Simulation summary

Ca2Bi2Se5 in P-3m1, no. 164 by a fit to the RPA's screening (on r²SCAN's bands) → inverse range of the screening 1.21 Å⁻¹